First-principles data

## α-SnO (space group P4/nmm), Te substituting for Sn, 1 in 16
HSE06 hybrid DFT results
remark: doubtful: it includes the strain energy of another functional's geometry
substitution energy: 3.37 eV

## AgZn2AlO4 (space group I-42m), F_O defect, 1 of 20 replaced
DFT (PBEsol) results
substitution energy: -0.26 eV

## Ga7AlN5As3 (space group P1), Cd_Ga defect (site 7 of 7), 1 of 14 replaced
DFT-LDA results
remark: doubtful: it includes the strain energy of another functional's geometry
substitution energy: -0.07 eV

## kyanite (Al2SiO5) (space group P-1), Cd substituting for Al (site 2 of 4), 1 in 8
WC results
remark: doubtful: it includes the strain energy of another functional's geometry
substitution energy: 7.50 eV

## IrPd3Ge2Si2 (space group Pm), Bi_Ge defect (site 1 of 2), 1 of 8 replaced
r2SCAN meta-GGA results
substitution energy: 1.59 eV

## Ta4W3 (space group R-3m), Hf substituting for Ta (next to 4 Ta and 4 W), 1 in 16
TM results
remark: doubtful: it includes the strain energy of another functional's geometry
substitution energy: 0.55 eV

## Sc4AgZnGa2 (space group R-3m), La_Sc defect (8-fold site), 1 of 16 replaced
HSE06 hybrid DFT results
remark: doubtful: it includes the strain energy of another functional's geometry
substitution energy: 0.88 eV

## α-dicobalt silicide, Pt_Co defect (site 1 of 2), 1 of 16 replaced
MACE-MPA-0 (machine-learned potential) results
substitution energy: 0.05 eV

## Zr2PtNiGe4 (space group Pm), Sb_Ge defect (next to 2 Ni and 1 Pt), 1 of 16 replaced
DFT-LDA results
remark: doubtful: it includes the strain energy of another functional's geometry
substitution energy: 0.46 eV

## niobium monoxide (NbO) (space group Pm-3m), Gd_Nb defect, 1 of 12 replaced
PET-OMat-S (machine-learned potential) results
substitution energy: -0.34 eV

## Ca4MgAg3 (space group P4/mmm), Li_Ag defect (site 2 of 3), 1 of 12 replaced
DFT (PBEsol) results
substitution energy: 0.43 eV

## Pb2SnSe3 (space group P2/m), I substituting for Se (site 3 of 4), 1 in 12
MACE-MPA-0 (machine-learned potential) results
substitution energy: 0.22 eV

## palladium diselenide (PdSe2) (space group Pa-3), In_Pd defect, 1 of 8 replaced
r2SCAN meta-GGA results
remark: doubtful
substitution energy: 0.04 eV

## Nb5Te4 (space group I4/m), Se substituting for Te, 1 in 12
r2SCAN meta-GGA results
substitution energy: -0.64 eV

## Ca2RuIr3Si4 (space group P-4m2), Fe substituting for Ru, 1 in 4
DFT (PBEsol) results
substitution energy: 0.72 eV

## Pt2Ge (space group P31m), Ru_Pt defect (11-fold site), 1 of 18 replaced
optB88-vdW results
remark: doubtful: it includes the strain energy of another functional's geometry
substitution energy: 0.87 eV

## MgRuRhSi (space group F-43m), Ga_Si defect, 1 of 8 replaced
DFT (PBEsol) results
substitution energy: 0.99 eV

## L21 ScAg2In, Zn_Ag defect, 1 of 16 replaced
r2SCAN meta-GGA results
substitution energy: -0.03 eV

## Sn2Ge7Si7 (space group Pm), Al substituting for Sn (next to 3 Ge and 1 Si), 1 in 4
BEEF-vdW results
substitution energy: -0.22 eV

## Sn3AsTe2 (space group P-1), Se substituting for Te, 1 in 12
SevenNet-0 (machine-learned potential) results
substitution energy: -0.32 eV

## Hf3Zn3N (space group Fd-3m), S_N defect, 1 of 4 replaced
r²SCAN+SOC results
remark: doubtful: it includes the strain energy of another functional's geometry
substitution energy: 1.54 eV

## beta-molybdenum digermanide, Ni_Ge defect, 1 of 18 replaced
HSE06 hybrid DFT results
remark: doubtful: it includes the strain energy of another functional's geometry
substitution energy: 1.58 eV

## Ru2Al3 (space group I4/mmm), Pt_Al defect (next to 6 Al and 8 Ru), 1 of 15 replaced
AM05 results
remark: doubtful: it includes the strain energy of another functional's geometry
substitution energy: 1.43 eV

## Ti10Ga3As3 (space group P-62m), substitutional vanadium on the Ti site (next to 2 As, 3 Ga and 10 Ti), 1 of 20 replaced
r²SCAN+rVV10 results
substitution energy: 0.80 eV

## niobium diselenide (NbSe2) (space group P6_3/mmc), Lu_Nb defect (site 2 of 2), 1 of 12 replaced
r²SCAN+D3(BJ)-ATM results
substitution energy: -0.71 eV

## Ti4SnTe8 (space group R-3m), Sb_Te defect (4-fold site), 1 of 16 replaced
rVV10 results
remark: doubtful: it includes the strain energy of another functional's geometry
substitution energy: 0.64 eV

## RbSn2Br5 (space group Fmmm), K substituting for Rb, 1 in 4
DFT-LDA results
remark: doubtful: it includes the strain energy of another functional's geometry
substitution energy: 0.14 eV

## Sb4Te3 (space group R-3m), V substituting for Sb (6-fold site), 1 in 16
HSE06 hybrid DFT results
remark: doubtful: it includes the strain energy of another functional's geometry
substitution energy: -1.89 eV

## CoPd2Ni (space group P-6m2), Au_Ni defect, 1 of 9 replaced
SevenNet-l3i5 (machine-learned potential) results
substitution energy: -0.55 eV

## ordered YTe0.5Se0.5 (space group P6_3/mmc), P_Se defect, 1 of 8 replaced
DFT (PBEsol) results
substitution energy: -0.21 eV

## AuSnSb (space group F-43m), Ge substituting for Sb, 1 in 8
PET-OMat-S (machine-learned potential) results
substitution energy: 0.22 eV

## ordered ZnS0.25Se0.75 (space group P-4m2), Cd_Zn defect (next to 4 Se), 1 of 16 replaced
r²SCAN+rVV10 results
substitution energy: 0.38 eV